clean (-111) face of HfO2 in the monoclinic phase, Si atom (in C6H16NSi; bonded to 2 H and N, and to O of the surface) of reacted SiH3(NiPr2) (split into C6H16NSi (on O) and H (on Hf)), at a coverage of 0.76/nm²; r2SCAN ΔSCF on r2SCAN+rVV10 geometries (remark: not checked against measurements; other products may be lower); Si 2p3/2 core-level shift (CLS) referenced to Si coordinated by 3 H and N in gas-phase SiH3(NiPr2): 0.23 eV; initial-state part of the Si 2p3/2 shift (relative to Si bonded to 3 H and N in gaseous SiH3(NiPr2)): 1.45 eV; final-state (screening) part of the Si 2p3/2 shift (relative to Si bonded to 3 H and N in gaseous SiH3(NiPr2)): -1.22 eV
amorphous SiO2 bearing 4.1 OH groups per square nanometer, Si atom (in Cl3Si2; bonded to Si, and to 3 O of the surface) of the adsorbed product of the step O-H* + (O)2Si(SiCl3)Cl* → (O)3Si(SiCl3)* + HCl (earlier: Si2Cl6 binds at O-H and loses Cl as HCl, then the grafted group loses Cl as HCl to another O-H; SiCl3 = trichlorosilyl), at a coverage of 0.69/nm²; PBEsol ΔSCF on r2SCAN+rVV10 geometries (remark: not checked against measurements; one small patch, and a learned potential made the glass; the surface is metastable, as it has a lower form; the product may have lower forms); Si 2p3/2 core-electron binding energy shift (ΔCEBE) relative to Si bound to 3 Cl and Si in an isolated Si2Cl6 molecule: -0.49 eV
clean amorphous InGaZnO4 surface, Si atom (in H8NSi3; bonded to 2 H and N, and to O of the surface) of reacted trisilylamine (split into H8NSi3 (on O and Zn) and H (on Ga)), at a coverage of 0.86/nm²; r2SCAN ΔSCF on r2SCAN+rVV10 geometries (remark: not checked against measurements; one small patch, and a learned potential made the glass; other products may be lower); Si 2p3/2 core-level shift (CLS) referenced to Si coordinated by 3 H and N in gas-phase SiH3(NSi2H6): 0.51 eV; initial-state part of the Si 2p3/2 shift (relative to Si bonded to 3 H and N in gaseous SiH3(NSi2H6)): 1.56 eV; final-state (screening) part of the Si 2p3/2 shift (relative to Si bonded to 3 H and N in gaseous SiH3(NSi2H6)): -1.05 eV
clean Ir(111) surface, Si atom (in C2H6ClSi; bonded to 2 C and Cl, and to Ir of the surface) of reacted SiMe2Cl2 (split into C2H6ClSi (on Ir) and Cl (on Ir)), at a coverage of 0.98/nm²; RPBE ΔSCF on r2SCAN+rVV10 geometries (remark: not checked against measurements; other products may be lower); core-level Si 2p3/2 binding-energy shift (relative to Si bonded to 2 C and 2 Cl in gaseous SiMe2Cl2, after adding the adsorbate-free surface's work function): -2.53 eV
H/Si(100)-(2×1) (1 ML, one H per dimer atom), Si atom (in C5H13O2Si; bonded to 2 O and C, and to Si of the surface) of the adsorbed product of the step Si-H* + Si(nPr)(OMe)3 → Si-Si(nPr)(OMe)2* + MeOH, at a coverage of 0.85/nm²; HSE06 ΔSCF on r2SCAN+rVV10 geometries (remark: not checked against measurements; the product may have lower forms); core-level Si 2p3/2 binding-energy shift (relative to Si bonded to 3 O and C in gaseous Si(nPr)(OMe)3): -1.63 eV
bare alpha-Al2O3 (0001), Si atom (bonded to 4 F, and to O of the surface) of intact adsorbed SiF4, at a coverage of 0.73/nm²; PBEsol ΔSCF on r2SCAN+rVV10 geometries (remark: not checked against measurements; partly dissociated, with a bond stretched by over 18%; a bond of the surface opens); Si 2p3/2 chemical shift referenced to the silicon atom bonded to 4 F in the free SiF4 molecule: -1.96 eV
Ru(0001), with a full layer of H in fcc hollows, Si atom (in C7H20NSi, which has no bond to the surface; bonded to 3 C and N) of reacted SiMe3(NEt2) (turned into C7H20NSi (with H from the slab, with no bond to the surface)), coverage 0.99 per nm²; r2SCAN ΔSCF on r2SCAN+rVV10 geometries (remark: not checked against measurements; other products may be lower; the hole is probably overscreened in this small cell; a charge-transfer final state, so the main line may lie higher); core-level Si 2p3/2 binding-energy shift (relative to Si bonded to N and 3 C in gaseous SiMe3(NEt2), after adding the adsorbate-free surface's work function): 1.89 eV; final-state (screening) part of the Si 2p3/2 shift (relative to Si bonded to N and 3 C in gaseous SiMe3(NEt2), after adding the adsorbate-free surface's work function): -1.38 eV
β-Si3N4 (0001) facet functionalized with NH2 at 6.0/nm² and NH at 6.0/nm², Si atom (bonded to 4 F, and to N of the surface) of intact adsorbed SiF4, at a coverage of 0.67/nm²; r2SCAN ΔSCF on r2SCAN+rVV10 geometries (remark: not checked against measurements); Si 2p3/2 chemical shift referenced to the silicon atom bonded to 4 F in the free SiF4 molecule: -4.13 eV; Si 2p3/2 BE shift, initial-state part (reference: Si bonded to 4 F in gas-phase SiF4): -2.29 eV; Si 2p3/2 final-state shift (screening part only) vs. Si bonded to 4 F in SiF4(g): -1.84 eV